DFT results

According to HSE06, Li8N2Te (I41md, #109) has a calculated least direct gap of 3.49 eV, a calculated band gap with spin-orbit coupling of 3.32 eV and a calculated least direct gap with spin-orbit coupling of 3.42 eV.
According to r2SCAN, Ta3W2 (I4/mmm, #139) has a field gradient Vzz (W) of 1.13 ×10²¹ V/m² and a field gradient's asymmetry (W) of 0.00.
According to r2SCAN+U, CoMoF6 (R-3, #148) has an electron density of states mass of 4.2 m_e, an effective density of conduction states at 300 K of 2.2e+20 per cm³, a distance to the next conduction band of its spin of 1.85 eV, a distance to the conduction bottom of the other spin of 1.26 eV, a hole mass of 4.5 m_e and a hole density of states mass of 4.8 m_e.
According to r2SCAN, ScVSn (P4/nmm) has a largest spin moment within a sphere of 1.95 μB.